La$_{3}$BiO (space group Pm-3m); r2SCAN+rVV10; bulk modulus K 77 GPa
Ba$_{8}$Ta$_{7}$WO$_{16}$N$_{8}$ (space group P4mm); HSE06; calculated E$_{gap}$ 0.9 eV
Cs$_{2}$GeTe$_{3}$O$_{12}$ (space group R-3m), (0001) surface plane; r2SCAN (remark: may be polar); specific surface energy 1.1 J/m²
CsCd$_{4}$As$_{3}$ (space group P4/mmm); r2SCAN+rVV10; mass density 6.14 g/cc; decomposition energy (negative if stable) -11 meV/atom; energy of cohesion 2.26 eV per atom